Within DFT-PBEsol, antiperovskite Ca3SnO (Pm-3m) (+1.5% biaxial strain in the (110) plane) is found to have an E(ε) − E(0) of 3.845 meV per atom and a mean biaxial stress (tension positive) of 2.005 GPa.
Within DFT-PBEsol, tetragonal Cs₂Sr₂AsBi (P4mm) is found to have a V/N of 44.0 Å^3/atom.